KHIBr (Pm)
functional: r²SCAN+rVV10
interlayer d-spacing of the bulk: 6.67 Å
shortest interatomic distance between layers: 2.23 Å

columbite-type MgNb2O6, self-localized hole
functional: r2SCAN
polaron self-trapping energy: 0.61 eV
E_t − E_v: 1.81 eV
lattice distortion energy: 1.20 eV
hopping barrier: 0.30 eV

monoclinic ZrO2, interstitial antimony diffusion, q=-1
functional: RPA+ on HSE06's orbitals
remark: r2SCAN's value in the smaller cell, where this and the later corrections are taken, differs from the larger cell's by 0.21 eV; this method missed its lab check
migration barrier in the (1 0 0) plane: 1.74 eV

Ba2CaTe3 (P-3m1), Li_Ca, defect formation energy minimized over growth conditions
functional: r²SCAN+rVV10 with HSE06 band edges
remark: further charges may be stable
defect formation energy of the +1 charge state for E_F at the valence band edge: 1.16 eV
defect formation energy of the 0 charge state for E_F at the valence band edge: 1.14 eV
defect formation energy of the -1 charge state for E_F at the valence band edge: 1.48 eV

GaN, Hf_Ga
functional: HSE06
remark: shallow levels aren't counted
equilibrium charge state over the whole gap: 1 e

LaZnSbO (P4/nmm), (102) surface, ending in ZnO over Sb, from the bulk band edges
functional: HSE06
IP: 3.81 eV

ordered Sc0.5Al0.5N (Pmc2_1), O_N, 2b (0.5, 0.36, 0.1)
functional: r²SCAN with HSE06 band edges
number of unpaired electrons in the +1 charge state: 0.00
number of unpaired electrons in the 0 charge state: 1
number of unpaired electrons in the -1 charge state: 0.00

Ca3HfZr2N6 (C2/m), V_N, Wyckoff position 4i (0.17, 0, 0.06)
functional: r²SCAN with HSE06 band edges
remark: further charges may be stable
0–0 transition energy for electron capture starting from charge state +3: 1.03 eV
Franck–Condon shift for electron capture at charge +3: 0.47 eV
mean energy of the phonons coupled to electron capture by a center of charge +3: 56 meV
lower limit on the Huang–Rhys factor for electron capture by a center of charge +3: 8.5
classical barrier for electron capture by multiphonon emission at a center of charge +3: 0.17 eV
emission peak energy for radiative electron capture in charge state +3: 0.56 eV